- Zn2Al2Se5 [P-3m1]: HSE06+D3 computed electronic band gap 1.3 eV
- K2Pd3Se4 [Fmmm]: r²SCAN computed electronic band gap 0.8 eV